DFT results

## gas-phase ion-pair formation e⁻ + InH(NEt2) → InH⁻ + NEt2⁺ (rearranged) + e⁻
CCSD(T)//ωB97X-D3(BJ) results
remark: not checked against measurements
0 K thermochemical threshold energy: 5.93 eV

## gas-phase dissociative electron attachment e⁻ + BEtCl → BCl⁻ + C2H5
B2GP-PLYP-D3(BJ)//ωB97X-D3(BJ) results
remark: not checked against measurements
0 K thermochemical threshold energy: 2.75 eV

## the gas-phase ion-pair formation e⁻ + CClBr2 → CBr2⁺ + Cl⁻ + e⁻
r2SCAN-D4//ωB97X-D3(BJ) results
remark: not checked against measurements
0 K thermochemical threshold energy: 8.11 eV

## the gas-phase dissociative ionization e⁻ + In(MeCp)Me2 → In(MeCp)Me⁺ + CH3 + 2 e⁻
r2SCAN-D4//ωB97X-D3(BJ) results
remark: not checked against measurements
0 K thermochemical threshold energy: 8.10 eV

## CHF₂CH₂⁺ (rearranged structure) + CF₃⁻ ion-pair channel of electron collisions with CF₃CH₂CHF₂ in the gas phase, parent molecule: 1,1,1,3,3-pentafluoropropane
CCSD(T)//ωB97X-D3(BJ) results
remark: not checked against measurements
0 K thermochemical threshold energy: 10.13 eV

## gas-phase reaction e + BCl₂(NH₃) → BCl(NH₃) + Cl⁺ + 2e
B2GP-PLYP-D3(BJ)//ωB97X-D3(BJ) results
remark: not checked against measurements
0 K thermochemical threshold energy: 17.24 eV

## the gas-phase dissociative ionization e⁻ + WH4 → WH3 + H⁺ + 2 e⁻
PBE0-D3(BJ)//ωB97X-D3(BJ) results
remark: not checked against measurements
0 K thermochemical threshold energy: 16.46 eV

## gas-phase dissociative ionization e⁻ + Zr(NMe2)(OH)2 → Zr(OH)2 + NMe2⁺ + 2 e⁻
PBE0-D3(BJ)//ωB97X-D3(BJ) results
remark: not checked against measurements; a ground state's spin is unsure; the ion is taken intact, though it has a lower isomer
0 K thermochemical threshold energy: 12.61 eV

## gas-phase reaction e + WO₂Br₂ → WOBr₂ + O⁺ + 2e
CCSD(T)//ωB97X-D3(BJ) results
remark: not checked against measurements; a large triples correction; a ground state's spin is unsure
0 K thermochemical threshold energy: 20.57 eV

## electron-impact ion-pair formation of Cr⁺ and F⁻ from gas-phase CrF
r2SCAN-D4//ωB97X-D3(BJ) results
remark: not checked against measurements
0 K thermochemical threshold energy: 9.05 eV

## gas-phase dissociative ionization e⁻ + Ta(O)Me2 → TaMe2 + O⁺ + 2 e⁻
CCSD(T)//ωB97X-D3(BJ) results
remark: not checked against measurements; spin-contaminated
0 K thermochemical threshold energy: 21.85 eV

## the gas-phase dissociative ionization e⁻ + WO2F2 → WO2F⁺ + F + 2 e⁻
PBE0-D3(BJ)//ωB97X-D3(BJ) results
remark: not checked against measurements
0 K thermochemical threshold energy: 15.77 eV

## gas-phase dissociative ionization e⁻ + TiH(NHMe)3 → Ti(NHMe)3 + H⁺ + 2 e⁻
r2SCAN-D4//ωB97X-D3(BJ) results
remark: not checked against measurements
0 K thermochemical threshold energy: 16.40 eV

## dissociative attachment process e + MoCl₅(SH) → Cl + MoCl₄(SH)⁻ in the gas phase
B2GP-PLYP-D3(BJ)//ωB97X-D3(BJ) results
remark: not checked against measurements
0 K thermochemical threshold energy: -2.30 eV

## gas-phase ion-pair formation e⁻ + InMe2(NH3) → InMe2⁻ + NH3⁺ + e⁻
ωB97M-V//ωB97X-D3(BJ) results
remark: not checked against measurements
0 K thermochemical threshold energy: 9.39 eV

## ionizing electron–Co(CO)(NO) collision in the gas phase that yields the Co(CO) cation, a neutral NO fragment and 2 free electrons
B2GP-PLYP-D3(BJ)//ωB97X-D3(BJ) results
remark: not checked against measurements
0 K thermochemical threshold energy: 8.57 eV

## the gas-phase dissociative ionization e⁻ + MoCp(CO)(NO) → Mo(CO)(NO)⁺ + Cp + 2 e⁻
r2SCAN-D4//ωB97X-D3(BJ) results
remark: not checked against measurements; the double hybrid and the other functionals disagree
0 K thermochemical threshold energy: 11.62 eV

## gas-phase ion-pair formation e⁻ + AsCl2(OEt) → AsCl2⁻ + OEt⁺ (rearranged) + e⁻
B2GP-PLYP-D3(BJ)//ωB97X-D3(BJ) results
remark: not checked against measurements; a ground state's spin is unsure
0 K thermochemical threshold energy: 7.81 eV

## dissociative attachment process e + HfFCl₃ → F⁻ + HfCl₃ in the gas phase
ωB97M-V//ωB97X-D3(BJ) results
remark: not checked against measurements
0 K thermochemical threshold energy: 3.52 eV

## gas-phase reaction e + InH₃(CO) → InH₂(CO) + H⁺ + 2e
B2GP-PLYP-D3(BJ)//ωB97X-D3(BJ) results
remark: not checked against measurements
0 K thermochemical threshold energy: 16.57 eV

## dissociative attachment process e + TiHF → F + TiH⁻ in the gas phase
r2SCAN-D4//ωB97X-D3(BJ) results
remark: not checked against measurements
0 K thermochemical threshold energy: 5.78 eV

## dissociative attachment process e + AsH(OH) → H + As(OH)⁻ in the gas phase
CCSD(T)//ωB97X-D3(BJ) results
remark: not checked against measurements
0 K thermochemical threshold energy: 2.01 eV

## the gas-phase ion-pair formation e⁻ + nOctSH → CH2CH2CH2CH2CH2CH2SH⁻ (rearranged) + C2H5⁺ + e⁻, parent molecule: 1-octanethiol
B2GP-PLYP-D3(BJ)//ωB97X-D3(BJ) results
remark: not checked against measurements
0 K thermochemical threshold energy: 9.20 eV

## gas-phase ion-pair formation e⁻ + B(CH2SiMe3)Cl2 → B(CH2SiMe3)Cl⁺ + Cl⁻ + e⁻
B2GP-PLYP-D3(BJ)//ωB97X-D3(BJ) results
remark: not checked against measurements
0 K thermochemical threshold energy: 7.67 eV